Simulation summary

CdZn4S3Te2 (R3m), at 2 GPa | HSE12s | calculated band-gap energy: 1.4 eV